## gaseous TiCl3(dmp), name: trichloro(3-dimethylaminopropyl)titanium
ωB97M-V//ωB97X-D3(BJ) results
C 2p component of the MO emptied upon vertical ionization: 55 %
Ti 3d component of the MO emptied upon vertical ionization: 23 %
Cl 3p component of the MO emptied upon vertical ionization: 8 %
H 1s component of the MO emptied upon vertical ionization: 6 %
RMS radius of the orbital vacated by vertical ionization: 1.7 Å